* gas-phase ion-pair formation e⁻ + HfCp(NH2)3 → HfCp(NH2)2⁺ + NH2⁻ + e⁻: B2GP-PLYP-D3(BJ)//ωB97X-D3(BJ) (remark: not checked against measurements) 0 K thermochemical limit for the reaction 9.25 eV
* gaseous Sr(allyl)2, name: bis(allyl)strontium: ωB97M-V//ωB97X-D3(BJ) strontium 5s content of the orbital containing the added electron in the relaxed negative ion 62 %, weight of the relaxed anion's excess-electron orbital outside the span of the occupied free-atom shells 33 %, rms radius of the anion orbital holding the extra electron after geometry relaxation 3.4 Å
* P(NMe2)3 adsorbed on hydroxylated α-Al2O3(0001), with 15.3 bridging OH per nm², coverage 0.73 per nm², intact: r2SCAN+rVV10 adsorption-induced deformation energy of the surface 0.05 eV, adsorbate contribution to the deformation energy 0.03 eV, interaction energy of the deformed adsorbate and surface -0.94 eV, dispersion component of the adsorption energy from the nonlocal correlation functional -0.49 eV
* 2,2,6,6-tetramethyl-3,5-heptanedione (enol) adsorbed on Si0.5Ge0.5(100)-(2×1), with one H on each dimer atom, coverage 0.41 per nm², intact: r2SCAN+rVV10 (remark: one random arrangement of the alloy; at best metastable, as a reacted form is lower in r2SCAN+rVV10) closest-contact distance between adsorbate H and surface H atoms not bonded to each other 2.27 Å